Simulation summary

formula	space group	case	experimental value	functional	remark	result
Bi6TeO12	R-3	-	-	MACE-MPA-0 (machine-learned potential)	-	elastic constant C44 27.12 GPa; Poisson's ratio (Hill average) 0.362
Sc2Mn3Al	R-3m	-	-	DFT-r2SCAN	doubtful: it includes the strain energy of another functional's geometry	formation energy -0.03 eV/atom
LaFeAl4	Pmma	-	-	optPBE-vdW	doubtful: it includes the strain energy of another functional's geometry	formation energy -0.47 eV/atom
Ru2IrSi3	P4/mmm	(101) surface, d_slab = 5.6 Å	-	mBEEF	doubtful: it includes the strain energy of another functional's geometry	surface energy 1.97 J/m2
NH4At	P-43m	P_N center, 1 out of 8	-	DFT-r2SCAN	-	lattice constant a 4.486 Å; mean distance from the doped site to its 4 nearest neighbours 1.410 Å; change in volume per atom 3.323 %
Cu5Zn2Al	I4/mmm	-	-	PET-MAD-S 1.6 (machine-learned potential)	-	volume 12.3 Å³/atom
Nb2Mo2O11	R-3m	free-standing 2D crystal, 1 layer thick	-	HSE06+D3	-	computed smallest direct gap 3.725 eV
Mg6PtIn2	P31m	Ag_In center, 1 out of 12	-	HSEsol	-	density of states within about 0.4 eV of the Fermi level 0.303 states/eV per atom
InAl5N5P	Cm	neutral Li_i center, 36-site supercell	-	DFT-r2SCAN	-	largest shift of a host atom 0.331 Å
HfWRuC	P-6m2	Re_W center, 1 out of 8	-	OFR2	-	density of states within about 0.4 eV of the Fermi level 0.544 states/eV per atom
CuAsSe2	Pnma	-	CuAsSe2 (phase not stated): formation enthalpy -73.8 kJ/mol (298 K, EMF)	DFT (LDA)	doubtful: it includes the strain energy of another functional's geometry	formation energy -0.03 eV/atom
LiFeAl2O6	C2/m	(010) surface, d_slab = 8.4 Å	-	r2SCAN+rVV10	not the ground state	electron affinity 5.44 eV
Nb7ReRh8	Fmmm	dopants close together	-	DFT-r2SCAN	-	density of states within about 0.4 eV of the Fermi level 0.745 states/eV per atom
Sc5Ag4Al	P4/mmm	-	-	r2SCAN-L	-	density of states within about 0.2 eV of the Fermi level 0.735 states/eV per atom
CrRh2	-	(001) film, about 11 Å thick, with V for the outermost Cr	-	DFT-HSE06	-	work function 5.07 eV
Pt2Al3	P-3m1	Sc substituting for Al (6-fold site), 1 in 18	-	DFT-HSE06	-	density of states within about 0.4 eV of the Fermi level 0.180 states/eV per atom